With r2SCAN, we obtain for the 11 O atoms (those within 4 Å of the defect) at interstitial H (charge -1; as H on metal; nearest metals In at 1.7 Å, Ga at 2.7 Å, Zn at 3.0 Å, Zn at 3.3 Å and Ga at 3.5 Å) in low-density a-InGaZnO₄ model with ρ = 5.24 g·cm⁻³ (remark: not checked against measurements; a learned potential made the glass; usually not the lowest form at this charge; without the cell's charged background, about 0.2 eV higher per unit of positive charge) an average initial-state O 1s core-level binding energy shift relative to the same atoms in the defect-free structure of -0.05 eV.